When Ti2O(PO4)2 (C2/m) (at 300 K) is calculated with DFT (r2SCAN), the frequency below which heat is carried in 100 nm grains (50%) is 99 cm-1 and the frequency below which heat is carried in 100 nm grains (90%) is 301 cm-1.
When Sr₂CuTe₂F₂ (P-4m2) (at 300 kelvin) is calculated with DFT (r2SCAN), the frequency below which heat is carried in 100 nm grains (50%) is 49 cm-1 and the frequency below which heat is carried in 100 nm grains (90%) is 153 cm-1.
When Na₃Cd₂SbO₆ (C2/m) (at 300 kelvin) is calculated with DFT (r2SCAN), the frequency below which heat is carried in 100 nm grains (50%) is 71 cm-1 and the frequency below which heat is carried in 100 nm grains (90%) is 187 cm-1.
We ran DFT (r2SCAN) on SrS₂ (I4/mcm) (at 300 kelvin) and found that its frequency below which heat is carried in 100 nm grains (50%) is 84 cm-1 and its frequency below which heat is carried in 100 nm grains (90%) is 154 cm-1.
We ran DFT (r2SCAN) on Ca3Sc2(SeO3)6 (R-3c) (at 300 K) and found that its frequency below which heat is carried in 100 nm grains (50%) is 48 cm-1 and its frequency below which heat is carried in 100 nm grains (90%) is 126 cm-1.
When Fe2P-type BaI₂ (at 300 kelvin) is calculated with r2SCAN+rVV10, the frequency below which heat is carried in 100 nm grains (50%) is 35 cm-1 and the frequency below which heat is carried in 100 nm grains (90%) is 91 cm-1.
When Mg₁₄ZnCoO₁₆ (P4/mmm) (at 600 kelvin) is calculated with r2SCAN+U, the frequency below which heat is carried in 100 nm grains (50%) is 169 cm-1 and the frequency below which heat is carried in 100 nm grains (90%) is 441 cm-1.
We ran DFT (r2SCAN) on MgGaCrS₄ (Imma) (at 300 kelvin) and found that its frequency below which heat is carried in 100 nm grains (50%) is 68 cm-1 and its frequency below which heat is carried in 100 nm grains (90%) is 230 cm-1.
We ran DFT (r2SCAN) on Sr3MgPtO6 (R-3c) (at 300 K) and found that its frequency below which heat is carried in 100 nm grains (50%) is 84 cm-1 and its frequency below which heat is carried in 100 nm grains (90%) is 208 cm-1.
We ran r2SCAN+U on CoAsO4 (I41md) (at 600 K) and found that its frequency below which heat is carried in 100 nm grains (50%) is 155 cm-1 and its frequency below which heat is carried in 100 nm grains (90%) is 362 cm-1.
We ran DFT (r2SCAN) on Nd2MgSnO6 (P21/c) (at 600 K) and found that its frequency below which heat is carried in 100 nm grains (50%) is 63 cm-1 and its frequency below which heat is carried in 100 nm grains (90%) is 270 cm-1.
We ran r2SCAN+rVV10 on Cu₂WS₄ (P-42m) (at 300 kelvin) and found that its frequency below which heat is carried in 100 nm grains (50%) is 55 cm-1 and its frequency below which heat is carried in 100 nm grains (90%) is 111 cm-1.
When Sr₄AlRuO₈ (Cmmm) (at 300 kelvin) is calculated with DFT (r2SCAN), the frequency below which heat is carried in 100 nm grains (50%) is 94 cm-1 and the frequency below which heat is carried in 100 nm grains (90%) is 364 cm-1.
When SnGe₂Se₃ (P3m1) (at 300 kelvin) is calculated with r2SCAN+rVV10, the frequency below which heat is carried in 100 nm grains (50%) is 58 cm-1 and the frequency below which heat is carried in 100 nm grains (90%) is 135 cm-1.
We ran DFT (r2SCAN) on Cr₂Se₃ (P-31c) (at 600 kelvin) and found that its frequency below which heat is carried in 100 nm grains (50%) is 63 cm-1 and its frequency below which heat is carried in 100 nm grains (90%) is 118 cm-1.
We ran DFT (r2SCAN) on Zr₂FePtSb₂ (I-42d) (at 300 kelvin) and found that its frequency below which heat is carried in 100 nm grains (50%) is 78 cm-1 and its frequency below which heat is carried in 100 nm grains (90%) is 178 cm-1.
We ran DFT (r2SCAN) on AuInO₂ (R-3m) (at 300 kelvin) and found that its frequency below which heat is carried in 100 nm grains (50%) is 95 cm-1 and its frequency below which heat is carried in 100 nm grains (90%) is 201 cm-1.
We ran DFT (r2SCAN) on Li₅NbO₅ (C2/c) (at 300 kelvin) and found that its frequency below which heat is carried in 100 nm grains (50%) is 88 cm-1 and its frequency below which heat is carried in 100 nm grains (90%) is 270 cm-1.
When Mg₄TeSe₃ (R3m) (at 300 kelvin) is calculated with r2SCAN+rVV10, the frequency below which heat is carried in 100 nm grains (50%) is 66 cm-1 and the frequency below which heat is carried in 100 nm grains (90%) is 110 cm-1.
When Co₂FeGeO₆ (R3) (at 600 kelvin) is calculated with r2SCAN+U, the frequency below which heat is carried in 100 nm grains (50%) is 110 cm-1 and the frequency below which heat is carried in 100 nm grains (90%) is 233 cm-1.
We ran DFT (r2SCAN) on PbGaO(BO₃) (Pnma) (at 300 kelvin) and found that its frequency below which heat is carried in 100 nm grains (50%) is 52 cm-1 and its frequency below which heat is carried in 100 nm grains (90%) is 262 cm-1.
We ran DFT (r2SCAN) on Ba₂CaSeO₆ (Fm-3m) (at 300 kelvin) and found that its frequency below which heat is carried in 100 nm grains (50%) is 93 cm-1 and its frequency below which heat is carried in 100 nm grains (90%) is 278 cm-1.
We ran r2SCAN+U on FeIn₂PuO₈ (Cmmm) (at 300 kelvin) and found that its frequency below which heat is carried in 100 nm grains (50%) is 78 cm-1 and its frequency below which heat is carried in 100 nm grains (90%) is 259 cm-1.
We ran r2SCAN+U on Sr₂MnUO₆ (P2₁/c) (at 300 kelvin) and found that its frequency below which heat is carried in 100 nm grains (50%) is 60 cm-1 and its frequency below which heat is carried in 100 nm grains (90%) is 449 cm-1.